DFT-HSE06 run on C [Fd-3m], B on C's site next to Si on C's site, charge 0, spin 1/2, about C3v symmetry, nucleus: C with 4 C at 1.53 to 1.55 Å, 4.2 Å from the atom with the most spin, mean of 3 alike finished: ¹³C Fermi contact term a = 5.42 MHz, dipolar part of the ¹³C hyperfine interaction, (A∥ − A_iso)/2 = 2.26 MHz, spin density integrated over the atom's Voronoi cell = 0.015 electrons, s-orbital spin population in the atom's PAW sphere = 0.001 electrons, p contribution to the site's PAW-sphere spin magnetisation = 0.010 electrons
PBEsol on HSE06 geometries run on 4H-SiC [P63mc, #186], Mg substituting for Si neighboring Cl substituting for C, 4H polytype, charge 0, spin 1/2, on the hexagonal site of C and the quasi-cubic site of Si, about C1 symmetry, nucleus: C with 4 Si at 1.88 to 1.90 Å, 4.39 Å from the atom with the most spin finished: ¹³C Fermi contact term a = 23.2 MHz, dipolar part of the ¹³C hyperfine interaction, (A∥ − A_iso)/2 = 1.40 MHz, spin density integrated over the atom's Voronoi cell = 0.015 electrons
r2SCAN on HSE06 geometries run on HfZrO4 [Pc, #7], Mg substituting for Hf neighboring C substituting for O, polar orthorhombic phase, Hf and Zr in alternate (001) planes, charge +1, spin 1/2, on the O site with 2 Hf and 1 Zr at a mean 2.11 Å, about C1 symmetry, nucleus: C with 2 O at 1.38 to 1.41 Å, 1 Mg at 2.23 Å and 1 Hf at 2.26 Å, part of the defect and with the most spin (remark: this charge is never the stable one; in a test radical the isotropic part was over 25% off the all-electron value) finished: ¹³C Fermi contact term a = 124 MHz, dipolar part of the ¹³C hyperfine interaction, (A∥ − A_iso)/2 = 63.3 MHz
DFT-HSE06 run on zinc-blende InP, P on the In site neighboring C substituting for P, charge 0, spin 1/2, about Cs symmetry, nucleus: C with 1 P at 1.79 Å and 3 In at 2.32 to 2.35 Å, part of the defect, 3.82 Å from the atom with the most spin finished: ¹³C Fermi contact term a = 62.1 MHz, dipolar part of the ¹³C hyperfine interaction, (A∥ − A_iso)/2 = 4.86 MHz, spin density integrated over the atom's Voronoi cell = 0.053 electrons, s-orbital spin population in the atom's PAW sphere = 0.009 electrons, p contribution to the site's PAW-sphere spin magnetisation = 0.022 electrons
PBEsol on HSE06 geometries run on monoclinic ZrO2 [P21/c], C on O's site next to Cl on O's site, charge -2, spin 1/2, on the O site with 4 Zr at a mean 2.21 Å and the O site with 3 Zr at a mean 2.09 Å, about C1 symmetry, nucleus: C with 4 Zr at 2.13 to 2.21 Å, part of the defect, 4.83 Å from the atom with the most spin finished: ¹³C Fermi contact term a = -0.26 MHz, dipolar part of the ¹³C hyperfine interaction, (A∥ − A_iso)/2 = -0.09 MHz, spin density integrated over the atom's Voronoi cell = 0.000 electrons
DFT-HSE06 run on corundum (Al2O3), Ca substituting for Al neighboring C substituting for Al, charge -1, spin 1/2, about C1 symmetry, nucleus: C with 3 O at 1.34 to 1.43 Å, part of the defect and with the most spin finished: ¹³C Fermi contact term a = 694 MHz, dipolar part of the ¹³C hyperfine interaction, (A∥ − A_iso)/2 = 75.1 MHz, spin density integrated over the atom's Voronoi cell = 0.698 electrons, s-orbital spin population in the atom's PAW sphere = 0.101 electrons, p contribution to the site's PAW-sphere spin magnetisation = 0.379 electrons